First-principles data

Formula; Symmetry; Method; Remark; Result
PoSe5Sn6; No. 12; r2SCAN+rVV10; -; "orbital-resolved DOS at E_F for Sn 5s (eV⁻¹ per Sn atom) 0.00; orbital-resolved DOS at E_F for Sn 5p (eV⁻¹ per Sn atom) 0.002; orbital-resolved DOS at E_F for Po 6p (eV⁻¹ per Po atom) 0.001; orbital-resolved DOS at E_F for Se 4p (eV⁻¹ per Se atom) 0.001"
BiO7P2; No. 14; r²SCAN; -; "electric field gradient V_zz at Bi -10.6 ×10²¹ V/m²; (V_xx − V_yy)/V_zz at the Bi site 0.97; modulus of the bismuth nuclear quadrupole coupling e²Qq/h 108 MHz; max. NQR freq. (Bi) 16.6 MHz"
F3N2PSr6; No. 12; r²SCAN; -; "m_e* at 12° from [101] 0.38 m0; m_e*[010] 0.39 m0; m_e* at 9° from [10−1] 0.46 m0"
CuLaMg4; No. 189; r²SCAN; metallic, and in good metals electrons carry most of the heat; "electron thermal conductivity k_e at room temperature (WF law) 19 W/(m·K); bulk modulus divided by modulus of rigidity 2.37; longitudinal sound velocity 4.48 km/s; shear wave velocity 2.33 km/s; average sound velocity 2.61 km/s; T_Debye 272 K; theoretical minimum κ_L 0.62 W/(m·K)"